AgNaF2 (space group No. 194) / PBEsol / elastic stiffness c33: 108.6 GPa / elastic stiffness c44: 9.37 GPa / Poisson's ratio (Hill): 0.396 / longitudinal wave speed c_L in a polycrystal: 3.882 km/s / polycrystalline transverse sound velocity: 1.613 km/s / elastic Debye temperature θ_D: 230.2 K